Calculated properties

With DFT (PBEsol), we obtain for ordered PbSe$_{0.5}$Te$_{0.5}$ in Pmm2 a V/N of 31.3 Å^3/atom.
With rVV10, we obtain for H in I4/mmm (pressure: 2 GPa) (remark: doubtful: two programs disagree under rVV10) a V/N of 7.4 Å^3/atom.
Calculations on Sn3VS7Te in P3m1 (on the lattice of Sn3ZrS7Te) with HSE06+D3(BJ) yield a net magnetization of 0.10 μB/atom.
With DFT (PBEsol), we obtain for anti-CdI2-type Ta$_2$C (+2.4% shear, axes [11$\bar{2}$0] and [1$\bar{1}$00]) a calculated band-gap energy of 0.00 eV. Measurements on unstrained Ta2C (P-3m1) find a band gap of 0 eV (a metal, no gap).
Calculations on MgPb$_2$SnSeS$_3$ in Pm with BLYP (remark: doubtful: this method may have relaxed the cell to another structure than the given one) yield a formation energy per atom of -0.73 eV atom⁻¹.
Calculations on Pd$_2$Cd$_3$ in P$\bar{3}$m1 with HSE03 yield a lowest zone-centre optic mode frequency (negative when imaginary) of 80.57 cm^-1.
Calculations on V$_2$Ru$_3$Ir$_3$ in P$\bar{6}$m2 with AM05 (remark: doubtful: it includes the strain energy of another functional's geometry) yield a formation energy per atom of -0.32 eV atom⁻¹.
Calculations on L10 NiPd with EAM (force field) yield a V/N of 13.1 Å^3/atom.
Calculations on BaCaPd4Zn4 in Cmmm with HSEsol yield a density of states within about 0.4 eV of the Fermi energy of 0.289 states/eV per atom.
Calculations on Cs₂KRhH₆ in Fm3̄m with DFT (PBEsol) yield a V/N of 16.7 Å^3/atom.
Calculations on Gd$_3$Na$_2$InS$_6$ in C2/m with HSE06 hybrid DFT yield a directional harmonic mean hole mass ⟨1/m$_h$*⟩⁻¹ of 0.809 m_0, a Voigt–Reuss–Hill shear modulus of 25.67 GPa, a VRH Young's modulus of 64.62 GPa, a highest spin magnetic moment among all atomic sites of 7.018 Bohr magnetons, a Poisson's ratio (Hill) of 0.259 and a longitudinal wave speed c$_L$ in a polycrystal of 4.134 km s⁻¹.
Calculations on CaMgPt$_2$Al in I$\bar{4}$m2 with rev-vdW-DF2 yield a density of states within about 0.2 eV of the Fermi energy of 0.391 states/eV per atom.